First-principles data

* clean 4H-SiC(11-20) surface, Ga atom (in C2H6Ga; bonded to 2 C, and to C of the surface) of reacted GaMe3 (split into C2H6Ga (on C) and CH3 (on Si)), surface coverage 0.93 nm⁻²: r2SCAN+rVV10 (remark: other products may be lower) shortest bond length Ga-C 1.97 Å, longest bond length Ga-C 1.98 Å, bond length Ga-C (to the surface) 2.01 Å, height above the adsorbate-free surface's top heavy atom 1.5 Å